Computed values

Y2O2ClI [P4mm]
functional: mBEEF
theoretical bandgap energy: 4.18 eV